ordered MoSe0.75Te1.25 in Pm by rev-vdW-DF2 → mean atomic volume 23.8 Å³ per atom
AuCuO in Cmme by GW (G0W0@PBE) → theoretical VBM–CBM gap 0.50 eV